wurtzite AlN (P6_3mc), Ge replacing Al neighboring Zn replacing Al, charge +1, spin 1/2, about C1 symmetry, nucleus: Al with 4 N at 1.86 to 1.90 Å, 1.9 Å from the atom with the most spin / r2SCAN on HSE06 geometries / ²⁷Al nuclear quadrupole coupling constant (NQCC) -3.71 MHz / spin-up minus spin-down electron count in the atom's Voronoi cell -0.002 electrons